{"compound": "the aqueous cleavage of the Zr-N bond of Zr(OH)3-NH2 (a cluster model of the oxidised surface of a nitride of Zr) by acid hydrolysis with H3O⁺", "system": "3 further explicit waters, etchant at 1 mol/L, hydrolysis", "method": "r2SCAN-D4/SMD//B3LYP-D4", "remark": "this method missed its lab check; includes the metal's uptake of water; the metal may hold too few waters", "free-energy level of the transition state relative to the separated reactants, Zr-N bond scission with H transfer, 25 °C [kJ mol⁻¹]": -68.4, "free energy of the product complex with respect to the isolated reactants at 25 °C [kJ mol⁻¹]": -128.5}
{"compound": "hydroxylated monoclinic ZrO2 (001) facet with 7.5 μ-OH groups per nm²", "system": "surface Zr atom (bonded to 6 O, and to O of the adsorbate; 1.1 Å below the adsorbate-free surface's top heavy atom) beside the adsorbed product of the step O-HfCl3* + H2O → O-HfCl2(OH)* + HCl (earlier: HfCl4 binds at O-H and loses Cl as HCl), coverage 0.93 per nm²", "method": "PBEsol ΔSCF on r2SCAN+rVV10 geometries", "remark": "its lab check passed, but had no case like this; its calibration, in a metal, may not carry over; the product may have lower forms; less sure for a transition metal in a compound", "E_B(Zr 3d5/2) (adsorbate-free surface E_vac = 0, calibrated to one experimental line) [eV]": 186.46}
{"compound": "CoAl", "space_group": "Pm-3m", "system": "in biaxial tension in (100), equal strains in the plane, free along its normal", "method": "DFT (r2SCAN)", "remark": "run without spin, though a magnetic state lies lower at the highest stress; past the first instability in r2SCAN", "true stress averaged over the two in-plane directions at ε_biax = 6% [GPa]": 19.2, "true stress averaged over the two in-plane directions at ε_biax = 8% [GPa]": 23.7, "true stress averaged over the two in-plane directions at ε_biax = 10% [GPa]": 27.4, "true stress averaged over the two in-plane directions at ε_biax = 12% [GPa]": 30.4, "true stress averaged over the two in-plane directions at ε_biax = 14% [GPa]": 32.7, "true stress averaged over the two in-plane directions at ε_biax = 16% [GPa]": 34.5}
{"compound": "decomposition of adsorbed CNH to adsorbed NH and adsorbed atomic carbon on Al/Ru-terminated RuAl(110)", "method": "harmonic transition-state theory on optB88-vdW//rev-vdW-DF2", "remark": "the same calculation in rev-vdW-DF2 missed its lab check on barriers", "base-10 logarithm of the forward reaction rate constant in s⁻¹ at 200 °C": 1.6, "base-10 logarithm of the forward reaction rate constant in s⁻¹ at 300 °C": 3.4, "base-10 logarithm of the forward reaction rate constant in s⁻¹ at 400 °C": 4.6, "300 °C reverse rate constant per site at unit coverages, log10(k/s⁻¹)": -1.1}
{"compound": "zirconium monocarbide", "space_group": "Fm-3m", "system": "Ni(i) migration", "method": "DFT (r2SCAN)", "remark": "not checked against measurements", "migration energy for three-dimensional diffusion [eV]": 1.02, "formation energy of the highest transition state for Ni migration, referenced to bulk Ni [eV]": 5.34}
{"compound": "a-In-Ga-O (cation ratio In:Ga = 1:2)", "system": "Ga atom (bonded to 4 O; 3.66 Å from the defect) at an O vacancy (charge 0; the missing O was bonded to 2 Ga; nearest metals Ga at 1.6 Å, Ga at 1.7 Å, Ga at 2.6 Å, In at 3.3 Å and In at 3.5 Å)", "method": "DFT (r2SCAN)", "remark": "not checked against measurements; a learned potential made the glass; with the core hole its sign may differ", "initial-state Ga 1s core-level shift (CLS) from the mean Ga binding energy in the defect-free film [eV]": 0.12, "initial-state ΔBE(Ga 1s) vs. the same atom without the defect [eV]": -0.01}
{"compound": "Al_Ta at the (11-22) twin boundary of WC-type TaN", "system": "one solute atom per 0.84 nm²", "method": "RPBE", "remark": "not checked against measurements", "Δ(2γ_int) per solute atom in the Rice-Wang model, solute at its most stable site on either fracture surface (negative = embrittling) [eV]": -1.11}
{"compound": "cubic diamond (carbon)", "system": "Nb substitutional (Nb(C)), charge -1, 2 unpaired electrons", "method": "r2SCAN + T-matrix", "remark": "not checked against measurements; leaves out scattering by the defect's spin or reorientation", "minimum resonant phonon-scattering frequency, sharp or broad, from the phase shifts δ(ω) [THz]": 5.2}
{"compound": "titanium", "space_group": "P63/mmc", "system": "freestanding 5.1-nm-thick (0001)-oriented thin film, 22 atomic layers, 300 K, current along [1-100]", "method": "PBEsol on rescaled r2SCAN geometries", "remark": "not checked against measurements; functionals differ widely on its moments", "width-normalized ballistic conductance at ΔE_F = -0.2 eV [G₀/nm]": 39.5, "width-normalized ballistic conductance at ΔE_F = -0.1 eV [G₀/nm]": 40.8, "width-normalized ballistic conductance at ΔE_F = +0.1 eV [G₀/nm]": 52.2, "width-normalized ballistic conductance at ΔE_F = +0.2 eV [G₀/nm]": 67.9}
{"compound": "bare NiAl(110)", "system": "ordered monolayer of C6H6O (R-OH → RO* + ½ H2, R = phenyl), 3.46 molecules per nm², 2 per cell", "method": "rev-vdW-DF2", "remark": "this kind of calculation missed its lab check; such changes were mostly too negative", "coating-induced work function change [eV]": -1.16}
{"compound": "the gas-phase dissociative ionization e⁻ + MnCp(CO)(N2) → Mn(CO)(N2)⁺ + Cp + 2 e⁻", "method": "ωB97M-V//ωB97X-D3(BJ)", "remark": "not checked against measurements; a ground state's spin is unsure", "E_th (thermochemical, 0 K) [eV]": 9.53}
{"compound": "isolated slab with 6 metal-atom layers built from bulk ferroelectric Pca21 Hf0.5Zr0.5O2 in the (111) orientation", "system": "polar axis c, Hf and Zr in alternate planes, with 1 × (OH⁻ added on the positive face and H⁺ added on the negative face), doped with 1 Sr for Hf and 1 O vacancy per 45 Å² cell, dopants in the outermost cation layer at the polarization's negative face", "method": "one-shot HSE06 on r2SCAN+rVV10 orbitals and geometries", "remark": "the same calculation in r2SCAN+rVV10 missed its lab check; includes a lasting rearrangement of the host; the doped film is only metastable with the dopants in the middle; includes a rearrangement of a face with the dopants in the middle", "segregation energy relative to the film centre, negative if favourable [eV per Sr]": -2.402}
{"compound": "OH/NH-terminated β-Si3N4(0001) (6.0 OH/nm², 6.0 NH/nm²)", "system": "etch step (*N)2(*NH)Si(OH) + HF(g) + NH3(g) → (*N)(*NH)SiF(OH) + *NH + NH3(g) (HF breaking the Si-N back bond (to *N), with NH3 as the proton's relay), 1.50 nm² cell", "method": "HSE06-D3(BJ)//r2SCAN+rVV10 with a CCSD(T) cluster correction", "remark": "not checked against measurements; a proton is already shared or passed in the adsorbed state; the surface is metastable, as it has a lower form", "combined adsorption energy E_ads of both molecules in the pre-reaction complex (negative if favourable) [eV]": -1.22}
{"compound": "low-cristobalite SiO2(101) carrying 4.9 single (Q³) SiOH groups per 100 Å²", "system": "reaction O-H* + SiMe3(NHSiMe3) + MeNH2 → O-SiMe3* + SiMe3(NH2) + MeNH2 (first ligand exchange), 1.63 nm² cell", "method": "rev-vdW-DF2//r2SCAN+rVV10", "remark": "not checked against measurements; the by-product is still bonded", "net energy change for adsorption plus surface reaction, starting from separated reactants and excluding product desorption [eV]": -0.85, "combined desorption energy of both gaseous products [eV]": 0.19}
{"compound": "hydroxylated monoclinic HfO2(-111), with 2.3 terminal OH, 2.3 bridging OH and 2.3 H2O per nm²", "system": "C atom (in C6H18N3Sn; bonded to 3 H and N; one of 6 alike) of the adsorbed product of the step O-H* + Sn(NMe2)4 → O-Sn(NMe2)3* + HNMe2, coverage 0.76 per nm²", "method": "PBEsol ΔSCF on r2SCAN+rVV10 geometries", "remark": "not checked against measurements; the product may have lower forms", "C 1s XPS peak shift in binding energy, referenced to the C site bonded to 3 H and N in the gas-phase TDMASn precursor [eV]": -1.14}
{"compound": "pristine GaP(110) surface", "system": "etch step *PH + HBr(g) → Br (on 1 Ga) + *PH-H (HBr splitting its H-Br bond; once the site has reacted with 1 HBr), 1.25 nm² cell", "method": "ωB97M-V//r2SCAN+rVV10", "remark": "not checked against measurements", "reaction energy from the separated reactants to the product [eV]": -0.74}
{"compound": "one adsorbed Sn atom on the bare (110) surface of InAs", "method": "HSE06//r2SCAN+rVV10", "remark": "the same calculation in r2SCAN+rVV10 missed its lab check on barriers; the adatom is metastable, as it's lower once it enters or rearranges the surface", "hopping diffusion barrier E_hop along the lowest-barrier direction [eV]": 0.378, "surface migration energy by the hopping mechanism, second easiest direction [eV]": 0.811}
{"compound": "splitting of surface-bound H2O2 into 2 surface-bound OH fragments on the (111) face of rhodium already carrying 3.0 CH2CHCH2 per square nanometer", "system": "1.01 nm² cell", "method": "harmonic transition-state theory on r2SCAN+rVV10//rev-vdW-DF2", "remark": "the same calculation in rev-vdW-DF2 missed its lab check on clean surfaces' barriers; the slab's lower magnetic state isn't used", "base-10 logarithm of the forward reaction rate constant in s⁻¹ at 200 °C": 12.5, "base-10 logarithm of the forward reaction rate constant in s⁻¹ at 300 °C": 12.7, "base-10 logarithm of the forward reaction rate constant in s⁻¹ at 400 °C": 12.8, "300 °C reverse rate constant per site at unit coverages, log10(k/s⁻¹)": -13.6}
{"compound": "gaseous Mg(NEtMe)2", "system": "name: bis(ethylmethylamido)magnesium", "method": "G0W0@ωB97X-D3(BJ)//ωB97X-D3(BJ)", "remark": "not checked against measurements", "binding energy of occupied level 2, counted from the highest, with levels of like energy grouped [eV]": 7.7, "binding energy of occupied level 3, counted from the highest, with levels of like energy grouped [eV]": 10.2, "binding energy of occupied level 4, counted from the highest, with levels of like energy grouped [eV]": 11.0, "binding energy of occupied level 5, counted from the highest, with levels of like energy grouped [eV]": 12.2, "binding energy of occupied level 6, counted from the highest, with levels of like energy grouped [eV]": 12.7, "binding energy of occupied level 7, counted from the highest, with levels of like energy grouped [eV]": 13.5}
{"compound": "α-AlF3(01-12) with one added AlF3 unit", "system": "reaction Al* + 3 F* + 2 H2O(g) → AlF(OH)2(g) + 2 HF(g) at the added Al atom (originally bonded to 5 F), 1.92 nm² cell", "method": "ωB97M-V//r2SCAN+rVV10", "remark": "r2SCAN+rVV10 missed its lab check on which materials etch", "overall reaction energy per removed atom [eV]": 4.22}
{"compound": "α-Al2O3", "space_group": "R-3c", "system": "W on Al's site, net spin 2 μB at charge -1 and 1 μB at charge -2", "method": "DFT (r2SCAN)", "remark": "one charge is never the lowest (negative U); one charge would lose its carrier to a band; a lower state was found; such energies were too low in their lab check", "vertical excitation energy from the defect level to the CBM, initial charge state -2 [eV]": 2.46, "E_em^vert (h⁺ capture, initial q = -2) [eV]": 4.69}
{"compound": "polar orthorhombic (Pca21) Hf0.5Zr0.5O2 with Sr on 6.25% of the cation sites and compensating vacancies on 3.12% of the O sites", "system": "(001) film at +2% biaxial strain, one quasi-random Hf15Zr15Sr2O62 cell", "method": "DFT (PBEsol)", "remark": "not checked against measurements", "cell parameter a [Å]": 5.371, "lattice constant b [Å]": 5.141, "c-axis lattice constant [Å]": 5.045}
{"compound": "one hafnium atom on free-standing monolayer 1H-MoSe2 with a vacancy of one molybdenum and all its six selenium neighbours", "method": "r2SCAN+rVV10", "remark": "not checked against measurements; the empty opening is metastable; a trap on the path costs more to leave; leaving the opening costs more", "penetration barrier through the sheet from the landing site [eV]": 0.15}
{"compound": "zinc-blende boron nitride", "system": "C–H defect pair (C(B)–H(i)), charge +1, spin 1/2, about C3v symmetry, nucleus: B with 4 N at 1.54 to 1.62 Å, 2.58 Å from the atom with the most spin, mean of 6 alike", "method": "r2SCAN on HSE06 geometries", "remark": "in a test radical the isotropic part was over 25% off the all-electron value", "¹¹B Fermi contact term A_iso [MHz]": 4.23, "¹¹B anisotropic hyperfine constant b (A∥ = a + 2b) [MHz]": 1.18}